1. AgNiPt$_4$ (space group #123), spins antiparallel between neighbouring (001) planes: r²SCAN DOS near E$_F$ (about ±0.4 eV) 0.891 states/eV per atom, largest atomic spin magnetic moment 1.040 Bohr magnetons, total energy relative to the FM-initialised calculation -4.95 meV per Ni atom
2. AgMoP$_2$S$_6$ (space group #13): rev-vdW-DF2 DOS near E$_F$ (about ±0.4 eV) 0.202 states/eV per atom
3. CrCu$_2$ (space group #139), with the lattice vectors of CrAu$_2$: GGA-PBEsol DOS near E$_F$ (about ±0.4 eV) 0.594 states/eV per atom, largest atomic spin magnetic moment 3.611 Bohr magnetons
4. Co$_6$FeMn$_5$ (space group #65): r²SCAN DOS near E$_F$ (about ±0.4 eV) 0.757 states/eV per atom, largest atomic spin magnetic moment 3.146 Bohr magnetons
5. Y3TiCo8 (space group R3m): OFR2 (remark: doubtful: the average over energy may be far from the value at the Fermi level itself, and can even change the other way) DOS near E$_F$ (about ±0.4 eV) 1.041 states/eV per atom
6. Ca$_2$Sc$_3$Se$_6$ (space group #12): r²SCAN+D3(BJ)-ATM DOS near E$_F$ (about ±0.4 eV) 0.345 states/eV per atom
7. Au$_2$Ru$_3$Sc$_6$ (space group #71): GGA-PBEsol DOS near E$_F$ (about ±0.4 eV) 0.513 states/eV per atom
8. Cu$_2$MnSc$_8$ (space group #12): r²SCAN DOS near E$_F$ (about ±0.4 eV) 0.907 states/eV per atom